DFT results

| formula | space group | case | functional | remark | spin-spin contribution to the zero-field splitting D [MHz] | magnitude of the transverse zero-field splitting from dipolar spin-spin coupling alone [MHz] |
|---|---|---|---|---|---|---|
| 4H-silicon carbide | P63mc | B_Si–Mg_Si complex, kk configuration on the Si sublattice in 4H, 0 charge state, total spin 3/2, near-C1 symmetry | r2SCAN on HSE06 geometries | such values missed their lab check; the ground state is unsure; not corrected for spin contamination; values under 150 MHz may be the supercell's | -356 | 89 |